First-principles data

Formula	Symmetry	Method	Calculated offset of the lowest direct gap above the band gap from the TASK meta-GGA [eV]
Ba2TiO4	#139	TASK	0.21
ZrMoO5	#15	TASK	0.03
Sr2Sc2(B2O5)(BO3)2	#2	TASK	0.06
KMgAsO4	Pna21	TASK	0.00
CuBS2	#122	TASK	0.00
stillwellite-type BaBAsO5	-	TASK	0.00
InAl3Te4	#186	TASK	0.74
Ga3O3(AsO4)	#160	TASK	0.08
AlN	-	TASK	0.00
GeSiO4	#82	TASK	0.05
Sc2WO6	#136	TASK	0.00
stibioclaudetite (SbAsO3)	#14	TASK	0.08
YSc3O6	#206	TASK	0.07
Ba3Lu4O9	#146	TASK	0.08
Y3InSe6	#36	TASK	0.27
Rb3SnBr6	#148	TASK	0.12
CuAlCl4	P-42c	TASK	0.11
CrO3	#40	TASK	0.04
YAlTeO6	#149	TASK	0.28
alpha-quartz-type GaAsO4	P3121	TASK	0.06
SrMg2N2	#164	TASK	0.30
Sn3O4	#14	TASK	0.23
GaAlSb2	#115	TASK	0.20
Li7TaO6	#1	TASK	0.15
Ac3InSe6	#36	TASK	0.23
LuGaO3	#185	TASK	0.00
alpha-CsReO4	#141	TASK	0.00
Ag2CdSiTe3Se	#8	TASK	0.00
CdSiN2	#33	TASK	0.52